Simulation summary

crystal	system	functional	remark	NQCC C_Q for ¹⁷O [MHz]
a-InGaZnO4 at a low density of 5.24 g/cm³	O atom (bonded to 2 In and 1 Zn; 3.67 Å from the defect) at an O vacancy (charge +2; the missing O was bonded to 1 Ga and 2 Zn; nearest metals Zn at 2.1 Å, Zn at 3.1 Å, Zn at 3.3 Å, Zn at 3.4 Å and In at 3.4 Å)	HSE06 on r²SCAN geometries	such values missed their lab check; a learned potential made the glass; includes a lasting rearrangement of the glass	5.24